First-principles data

We ran r2SCAN+rVV10 on R-3m RbLaO2(10-14) grown on I-42d CuAlS2(110) and found that its work of separation per unit area is 0.969 J/m^2, its minimum distance across the interface d_min is 1.72 Å and its dipole-induced potential shift at the interface is -2.86 eV. When P6/mmm MgB2(10-11) grown on C2/m CuAl(11-2) is calculated with r2SCAN+rVV10, the work of separation per unit area is 2.49 J/m^2, the minimum distance across the interface d_min is 2.14 Å and the ΔΦ (film relative to the substrate) is -0.781 eV. When Pnma HfSi(110) grown on Fm-3m TaN(100) is calculated with r2SCAN+rVV10, the work of separation per unit area is 2.29 J/m^2, the minimum distance across the interface d_min is 2.11 Å and the ΔΦ (film relative to the substrate) is 0.800 eV. When R-3 CaPdF6(01-12) grown on Fm-3m CaF2(110) is calculated with r2SCAN+rVV10, the work of separation per unit area is 0.529 J/m^2, the minimum distance across the interface d_min is 2.20 Å and the dipole-induced potential shift at the interface is 1.48 eV. We ran r2SCAN+rVV10 on Cmc21 Ca3Ti2O7(100) grown on F-43m GaAs(100) and found that its work of separation per unit area is 1.14 J/m^2, its minimum distance across the interface d_min is 1.90 Å and its dipole-induced potential shift at the interface is -2.50 eV. We ran r2SCAN+rVV10 on Pm-3m TbZn(110) grown on P-3m1 Cs2PtC2(10-10), coincidence cell 2 (remark: this method failed a lab check: work of separation) and found that its work of separation per unit area is 0.322 J/m^2. When F-43m AlSb(100) grown on I4/mmm Sr2TiO4(001) is calculated with r2SCAN+rVV10, the work of separation per unit area is 1.20 J/m^2, the minimum distance across the interface d_min is 1.76 Å and the dipole-induced potential shift at the interface is 3.39 eV. When I4/mmm NbGa3(101) grown on P63/mmc Hf3Al3C5(0001) is calculated with r2SCAN+rVV10, the work of separation per unit area is 2.58 J/m^2, the minimum distance across the interface d_min is 2.42 Å and the ΔΦ (film relative to the substrate) is 1.25 eV. When Pm-3m NiAl(111) on Cmc21 Si2N2O(110), fit 2 is calculated with r2SCAN+rVV10 (remark: this method failed a lab check: work of separation), the work of separation per unit area is 2.42 J/m^2. We ran r2SCAN+rVV10 on Pm-3m TmMg(100) grown on R-3m SrCN2(01-12) (remark: this method failed a lab check: work of separation) and found that its work of separation per unit area is 0.940 J/m^2. We ran r2SCAN+rVV10 on Pmn21 Cu2CdSiSe4(010) grown on Cmcm AgCuS(100) and found that its work of separation per unit area is 0.473 J/m^2, its minimum distance across the interface d_min is 2.31 Å and its dipole-induced potential shift at the interface is -0.257 eV. When P63/mmc C(0001) grown on Pnma Cs2S(001) is calculated with r2SCAN+rVV10 (remark: this method failed a lab check: work of separation), the work of separation per unit area is 0.279 J/m^2.